Calculated properties

With DFT (r2SCAN), we obtain for YRu2 [Fd-3m] (remark: the magnetic order is undecided) a net spin moment of 0.11 μ_B/atom.
With DFT (r2SCAN), we obtain for Ca3Lu6Cu5Si5 [P-6m2] a net spin moment of 0.04 μ_B/atom.
With r2SCAN+rVV10, we obtain for Na6O2(O2) [C2/m] a net spin moment of 0.00 μ_B/atom.
With rev-vdW-DF2, we obtain for GeCl2 [P2_1/c] a net spin moment of 0.00 μ_B/atom.